DFT results

1. GaAs/Si<sub>1−x</sub>Ge<sub>x</sub> (x = 0.90625) heterojunction on GaAs(110): HSE06 + SOC (remark: this method failed a lab check: barrier for electrons) CBO (second layer relative to the first layer) -0.026 eV
2. InP/In<sub>0.5</sub>Al<sub>0.5</sub>As<sub>0.9375</sub>P<sub>0.0625</sub> heterojunction on InP(001): HSE06 + SOC CBO (second layer relative to the first layer) 0.247 eV, VBO (first layer relative to the second layer) -0.160 eV, theoretical E<sub>g</sub>(first layer) 1.384 eV, theoretical E<sub>g</sub>(second layer) 1.471 eV
3. La<sub>x</sub>Bi<sub>1−x</sub>LuO<sub>3</sub> (x = 0.5)/BaSnO<sub>3</sub> heterojunction on LaScO<sub>3</sub>(001): a dielectric-dependent hybrid + SOC (remark: this method failed a lab check: barrier for electrons) CBO (second layer relative to the first layer) -2.271 eV
4. AgNbO<sub>3</sub>/Ba<sub>x</sub>Ca<sub>1−x</sub>SnO<sub>3</sub> (x = 0.5) heterojunction on Ba<sub>0.5</sub>Ca<sub>0.5</sub>SnO<sub>3</sub>(001): a dielectric-dependent hybrid + SOC (remark: this method failed a lab check: barrier for electrons) CBO (second layer relative to the first layer) 0.535 eV
5. GaSb/In<sub>0.6875</sub>Ga<sub>0.3125</sub>As<sub>0.5</sub>Sb<sub>0.5</sub> heterojunction on In<sub>0.5</sub>Ga<sub>0.5</sub>Sb(001): HSE06 + SOC (remark: a layer has next to no gap) CBO (second layer relative to the first layer) -0.403 eV, VBO (first layer relative to the second layer) 0.268 eV, theoretical E<sub>g</sub>(first layer) 0.116 eV, theoretical E<sub>g</sub>(second layer) -0.019 eV
6. InAs/In0.3125Al0.6875As0.375Sb0.625 on GaSb(001): HSE06 + SOC CBO (second layer relative to the first layer) 1.176 eV, VBO (first layer relative to the second layer) -0.146 eV, theoretical E<sub>g</sub>(first layer) 0.263 eV, theoretical E<sub>g</sub>(second layer) 1.292 eV
7. In<sub>0.9375</sub>Al<sub>0.0625</sub>P<sub>0.6875</sub>Sb<sub>0.3125</sub>/Al<sub>x</sub>Ga<sub>1−x</sub>Sb (x = 0.5625) heterojunction on InP<sub>0.5</sub>Sb<sub>0.5</sub>(110): HSE06 + SOC CBO (second layer relative to the first layer) 0.976 eV, VBO (first layer relative to the second layer) -0.195 eV, theoretical E<sub>g</sub>(first layer) 0.304 eV, theoretical E<sub>g</sub>(second layer) 1.086 eV
8. ZnSe<sub>1−x</sub>Te<sub>x</sub> (x = 0.5625)/Hg<sub>x</sub>Cd<sub>1−x</sub>Se (x = 0.4375) heterojunction on GaSb(001): HSE06 + SOC CBO (second layer relative to the first layer) -1.376 eV, VBO (first layer relative to the second layer) 0.323 eV, theoretical E<sub>g</sub>(first layer) 1.661 eV, theoretical E<sub>g</sub>(second layer) 0.608 eV
9. NaTaO<sub>3</sub>/KNbO<sub>3</sub> heterojunction on NaTaO<sub>3</sub>(001): a dielectric-dependent hybrid + SOC (remark: this method failed a lab check: barrier for electrons) CBO (second layer relative to the first layer) -1.183 eV
10. In<sub>0.0625</sub>Ga<sub>0.9375</sub>As<sub>0.6875</sub>Sb<sub>0.3125</sub>/Hg<sub>x</sub>Zn<sub>1−x</sub>Se (x = 0.5) heterojunction on InP(110): HSE06 + SOC (remark: this method failed a lab check: barrier for electrons) CBO (second layer relative to the first layer) -0.501 eV
11. In<sub>0.1875</sub>Ga<sub>0.8125</sub>As<sub>0.8125</sub>Sb<sub>0.1875</sub>/GaAs<sub>1−x</sub>Sb<sub>x</sub> (x = 0.375) heterojunction on AlP<sub>0.4375</sub>Sb<sub>0.5625</sub>(001): HSE06 + SOC CBO (second layer relative to the first layer) 0.225 eV, VBO (first layer relative to the second layer) -0.161 eV, theoretical E<sub>g</sub>(first layer) 0.630 eV, theoretical E<sub>g</sub>(second layer) 0.693 eV
12. In<sub>x</sub>Ga<sub>1−x</sub>Sb (x = 0.1875)/Al<sub>x</sub>Ga<sub>1−x</sub>Sb (x = 0.625) heterojunction on GaSb(110): HSE06 + SOC CBO (second layer relative to the first layer) 0.470 eV, VBO (first layer relative to the second layer) 0.340 eV, theoretical E<sub>g</sub>(first layer) 0.452 eV, theoretical E<sub>g</sub>(second layer) 1.261 eV
13. In<sub>0.375</sub>Al<sub>0.625</sub>As<sub>0.625</sub>P<sub>0.375</sub>/In<sub>0.1875</sub>Ga<sub>0.8125</sub>As<sub>0.9375</sub>Sb<sub>0.0625</sub> heterojunction on InP(001): HSE06 + SOC CBO (second layer relative to the first layer) -0.662 eV, VBO (first layer relative to the second layer) -0.539 eV, theoretical E<sub>g</sub>(first layer) 1.749 eV, theoretical E<sub>g</sub>(second layer) 0.548 eV
14. Hg<sub>x</sub>Mg<sub>1−x</sub>Se (x = 0.3125)/MgSe heterojunction on InP(001): HSE06 + SOC CBO (second layer relative to the first layer) 1.011 eV, VBO (first layer relative to the second layer) 0.619 eV, theoretical E<sub>g</sub>(first layer) 1.894 eV, theoretical E<sub>g</sub>(second layer) 3.524 eV
15. In<sub>0.6875</sub>Al<sub>0.25</sub>Ga<sub>0.0625</sub>As/InAs heterojunction on InAs(001): HSE06 + SOC CBO (second layer relative to the first layer) -0.305 eV, VBO (first layer relative to the second layer) -0.053 eV, theoretical E<sub>g</sub>(first layer) 0.658 eV, theoretical E<sub>g</sub>(second layer) 0.300 eV
16. In<sub>x</sub>Al<sub>1−x</sub>As (x = 0.5625)/Al<sub>x</sub>Ga<sub>1−x</sub>Sb (x = 0.6875) heterojunction on GaSb(001): HSE06 + SOC CBO (second layer relative to the first layer) 0.876 eV, VBO (first layer relative to the second layer) -0.427 eV, theoretical E<sub>g</sub>(first layer) 0.887 eV, theoretical E<sub>g</sub>(second layer) 1.335 eV
17. In0.125Al0.25Ga0.625As0.5625Sb0.4375/In0.5625Al0.4375As on In0.5625Al0.4375As(001): HSE06 + SOC CBO (second layer relative to the first layer) -0.182 eV, VBO (first layer relative to the second layer) 0.505 eV, theoretical E<sub>g</sub>(first layer) 0.963 eV, theoretical E<sub>g</sub>(second layer) 1.286 eV
18. AlP/GaP heterojunction on GaAs<sub>0.1875</sub>P<sub>0.8125</sub>(001): HSE06 + SOC CBO (second layer relative to the first layer) 0.521 eV, VBO (first layer relative to the second layer) -0.637 eV, theoretical E<sub>g</sub>(first layer) 2.229 eV, theoretical E<sub>g</sub>(second layer) 2.112 eV [lab value: the interface of AlP with GaP (zincblende): valence band offset 0.55 eV (GaP's edge is the higher)]
19. In<sub>0.625</sub>Al<sub>0.375</sub>As<sub>0.3125</sub>P<sub>0.6875</sub>/Al<sub>x</sub>Ga<sub>1−x</sub>As (x = 0.8125) heterojunction on GaAs(001): HSE06 + SOC CBO (second layer relative to the first layer) 0.012 eV, VBO (first layer relative to the second layer) 0.057 eV, theoretical E<sub>g</sub>(first layer) 1.898 eV, theoretical E<sub>g</sub>(second layer) 1.967 eV
20. In<sub>x</sub>Ga<sub>1−x</sub>Sb (x = 0.25)/In<sub>0.5625</sub>Ga<sub>0.4375</sub>As<sub>0.875</sub>Sb<sub>0.125</sub> heterojunction on InAs(001): HSE06 + SOC CBO (second layer relative to the first layer) -0.710 eV, VBO (first layer relative to the second layer) 0.457 eV, theoretical E<sub>g</sub>(first layer) 0.411 eV, theoretical E<sub>g</sub>(second layer) 0.159 eV
21. In0.25Al0.5625Ga0.1875N/Al0.4375Ga0.5625N on GaN(0001): HSE06 + SOC CBO (second layer relative to the first layer) 0.589 eV, theoretical E<sub>g</sub>(first layer) 3.202 eV, theoretical E<sub>g</sub>(second layer) 4.003 eV
22. BiLuO<sub>3</sub>/LaScO<sub>3</sub> heterojunction on BiLuO<sub>3</sub>(001): a dielectric-dependent hybrid + SOC (remark: this method failed a lab check: barrier for electrons) CBO (second layer relative to the first layer) 1.551 eV
23. GaSb/In<sub>0.5625</sub>Al<sub>0.4375</sub>As<sub>0.6875</sub>Sb<sub>0.3125</sub> heterojunction on GaSb(001): HSE06 + SOC CBO (second layer relative to the first layer) -0.250 eV, VBO (first layer relative to the second layer) 0.507 eV, theoretical E<sub>g</sub>(first layer) 0.589 eV, theoretical E<sub>g</sub>(second layer) 0.846 eV
24. In<sub>0.4375</sub>Ga<sub>0.5625</sub>As<sub>0.75</sub>P<sub>0.25</sub>/InAs<sub>1−x</sub>P<sub>x</sub> (x = 0.4375) heterojunction on InP(001): HSE06 + SOC CBO (second layer relative to the first layer) -0.106 eV, VBO (first layer relative to the second layer) 0.064 eV, theoretical E<sub>g</sub>(first layer) 0.808 eV, theoretical E<sub>g</sub>(second layer) 0.767 eV
25. In<sub>0.25</sub>Al<sub>0.75</sub>P<sub>0.4375</sub>Sb<sub>0.5625</sub>/Zn<sub>0.3125</sub>Cd<sub>0.6875</sub>S<sub>0.4375</sub>Se<sub>0.5625</sub> heterojunction on In<sub>0.625</sub>Ga<sub>0.375</sub>As(110): HSE06 + SOC (remark: this method failed a lab check: barrier for electrons) CBO (second layer relative to the first layer) -0.862 eV
26. In<sub>0.0625</sub>Ga<sub>0.9375</sub>As<sub>0.625</sub>Sb<sub>0.375</sub>/In<sub>0.25</sub>Ga<sub>0.75</sub>As<sub>0.5625</sub>Sb<sub>0.4375</sub> heterojunction on InP(001): HSE06 + SOC CBO (second layer relative to the first layer) -0.031 eV, VBO (first layer relative to the second layer) -0.091 eV, theoretical E<sub>g</sub>(first layer) 0.613 eV, theoretical E<sub>g</sub>(second layer) 0.491 eV
27. InAs<sub>1−x</sub>P<sub>x</sub> (x = 0.0625)/In<sub>0.8125</sub>Al<sub>0.1875</sub>As<sub>0.6875</sub>P<sub>0.3125</sub> heterojunction on GaSb(001): HSE06 + SOC CBO (second layer relative to the first layer) 0.351 eV, VBO (first layer relative to the second layer) 0.076 eV, theoretical E<sub>g</sub>(first layer) 0.303 eV, theoretical E<sub>g</sub>(second layer) 0.731 eV
28. CdSe/Zn<sub>x</sub>Mg<sub>1−x</sub>Te (x = 0.8125) heterojunction on GaSb(001): HSE06 + SOC CBO (second layer relative to the first layer) 1.372 eV, VBO (first layer relative to the second layer) -0.682 eV, theoretical E<sub>g</sub>(first layer) 1.388 eV, theoretical E<sub>g</sub>(second layer) 2.077 eV
29. GaAs0.75P0.1875Sb0.0625/Ge on Ge(110): HSE06 + SOC (remark: this method failed a lab check: barrier for electrons) CBO (second layer relative to the first layer) -0.052 eV
30. Al<sub>0.4375</sub>Ga<sub>0.5625</sub>As<sub>0.5625</sub>P<sub>0.4375</sub>/In<sub>x</sub>Al<sub>1−x</sub>P (x = 0.125) heterojunction on GaAs(001): HSE06 + SOC CBO (second layer relative to the first layer) -0.387 eV, VBO (first layer relative to the second layer) 0.472 eV, theoretical E<sub>g</sub>(first layer) 1.864 eV, theoretical E<sub>g</sub>(second layer) 1.949 eV
31. La<sub>0.5</sub>Bi<sub>0.5</sub>Al<sub>0.25</sub>Sc<sub>0.75</sub>O<sub>3</sub>/PbTiO<sub>3</sub> heterojunction on PbTiO<sub>3</sub>(001): a dielectric-dependent hybrid + SOC (remark: this method failed a lab check: barrier for electrons) CBO (second layer relative to the first layer) -1.062 eV
32. β-(Al<sub>x</sub>Ga<sub>1−x</sub>)<sub>2</sub>O<sub>3</sub> (x = 0.125)/β-(Al<sub>x</sub>Ga<sub>1−x</sub>)<sub>2</sub>O<sub>3</sub> (x = 0.375) heterojunction on β-Al<sub>0.25</sub>Ga<sub>1.75</sub>O<sub>3</sub>(010): a dielectric-dependent hybrid + SOC CBO (second layer relative to the first layer) 0.535 eV, theoretical E<sub>g</sub>(first layer) 5.310 eV, theoretical E<sub>g</sub>(second layer) 5.848 eV